Simulation summary

## K2CdSiO4 [Pca21, No. 29]
r²SCAN results
electrons per atom (filled shells, K 3p): 6.0
band centre from the valence band top (filled shells, K 3p): -12.03 eV
electrons per atom (filled shells, Cd 4d): 9.9
band centre from the valence band top (filled shells, Cd 4d): -6.36 eV
electrons per atom (filled shells, Si 3p): 0.9
band centre from the valence band top (filled shells, Si 3p): -3.15 eV